First-principles data

crystal, case, theory, remark, reaction energy for separately adsorbed reactants and products [eV]
dissociation of adsorbed H2O2 into 2 adsorbed OH on Rh(111) at a Cp precoverage of 1.9 nm⁻², lateral cell area: 1.57 nm², rev-vdW-DF2, not checked against measurements, -2.75